| compound | symmetry | functional | shear modulus [GPa] | Young's modulus [GPa] |
|---|---|---|---|---|
| ScBe3AlC3 | R3m | DFT-r2SCAN | 168 | 387 |